ordered CdS₀.₂Se₀.₂Te₀.₆ [No. 160], 29% unlike-species pairs, R3m ordering by SevenNet-l3i5 (machine-learned potential) -> ΔE relative to the R3m ordered structure (14% unlike pairs) 1.834 meV atom⁻¹